DFT results

Compound, System, Theory, Remark, "IIR per cell (in-plane, x + y) [km/mol]"
alpha-cristobalite SiO2 (101) surface carrying 4.9 × 10¹⁴ single silanols/cm², "band of the antisymmetric deformation of CH3 bonded to Si (4 modes per cell) at the reacting site after the step O-H* + SiMe3(NC4H8) → O-SiMe2(NC4H8)* + CH4, in-plane cell area of 1.6 nm²", PBEsol, "not checked against measurements; the product may have lower forms; rough, from few k-points", 8.4